Calculated properties

ordered In0.5Ga0.5N (No. 31), -1% biaxial strain in the (001) plane
functional: PBE
d_max from Ga to its first coordination shell: 2.013 Å
perpendicular strain ε⊥ along the (001) normal: 0.627 %

GaAl2N3 (No. 71)
functional: PBE
d_max from Ga to its first coordination shell: 2.111 Å